Within ωB97M-V//ωB97X-D3(BJ), gaseous BMe3(NHMe2) (name: (dimethylamine)trimethylboron) is found to have an energy change of the cation on relaxation from the neutral geometry of -1.16 eV. Within r2SCAN+rVV10, the ligand transfer F* + TiCl4 → Cl* + TiFCl3, which hands Cl to a top Sn atom (originally bonded to 6 F; already with 1 Cl in place of as many F) on SnF4(001) (periodic surface cell, 1.65 nm² in area) is found to have a zero-point energy contribution to the adsorption energy prior to reaction of 0.02 eV. the aqueous cleavage of the Sn-O bond of Sn(OH)2F-OSn(OH)3 (a cluster model of SnO2) by HF (3 further explicit waters, etchant at 1 mol/L, a path on which the metal first binds the new group) was studied in PBE0-D3(BJ)/SMD//B3LYP-D4 (remark: this method missed its lab check; includes the metal's uptake of water; the metal may hold too few waters; forms with a further bridge, which can be much lower, were left out), where its intermediate free energy referenced to the free reactants (bond not yet broken, entering group other than water bonded to the metal, 25 °C) equals -110.3 kJ/mol and its ΔG_TS2 (Sn-O breaking + H transfer, T = 25 °C, relative to the free reactants) equals -59.3 kJ/mol. Within r2SCAN meta-GGA, a Ga vacancy in the interface region of an Al2O3 overlayer on Ga-terminated GaAs(001) (6.1 Å into the GaAs from interface 1, the upper cation-terminated (001) face of GaAs against Al2O3, site bonded to 4 As) (remark: one site in one model; the defect moves or rebonds away from this site; not converged with the cell's size; a broken-symmetry spin state; the same calculation in HSE06 missed its lab check) is found to have an effective correlation energy U (negative for negative-U behavior), charge state 0 of -0.75 eV and an effective correlation energy U (negative for negative-U behavior), charge state -1 of 0.26 eV. The reaction W(CO)5* → W(CO)4* + CO* (further dissociation; following W(CO)6 → W(CO)5* + CO*; the grafted W is bonded to three Al of the surface) on Al(111) clean surface (slab model with a 1.10 nm² lateral cell) was studied in r2SCAN+rVV10 (remark: not checked against measurements), where its energy change of the reaction equals 0.52 eV and its reaction energy to the product, at the best site found equals 0.38 eV. Within HSE06-D3//r2SCAN+rVV10, clean AlN(10-10) with adsorbed BF3 (adsorbed without dissociation, 1.08/nm²) (remark: not checked against measurements; at best metastable, as a reacted form is lower in r2SCAN+rVV10; a bond of the surface opens) is found to have an adsorption energy E_ads (negative = exothermic) of -0.41 eV. Within r2SCAN meta-GGA, a Ga atom (neighbours O at 1.83, 1.84, 1.84 and 1.92 Å; nearest metal Ga at 2.81 Å; 3.63 Å from the defect) at interstitial H (charge +1; as a hydroxyl; nearest metals Ga at 2.3 Å, Ga at 2.4 Å, Ga at 2.7 Å, Ga at 2.9 Å and Ga at 3.0 Å) in amorphous Ga-Zn mixed oxide with a molar Ga-to-Zn ratio of 5:1 (remark: such values missed their lab check; a learned potential made the glass) is found to have a ⁷¹Ga quadrupolar coupling constant C_Q of 21.1 MHz and a quadrupolar asymmetry of 0.11. Within r2SCAN meta-GGA, Y at the (10-12)[1-210] symmetric tilt grain boundary in hcp Ru (one solute atom per 0.69 nm²) (remark: not checked against measurements) is found to have a solute segregation energy at the fracture surface, lowest-energy site of both surfaces, relative to a substitutional site in bulk Ru (negative means attraction to the surface) of -3.99 eV.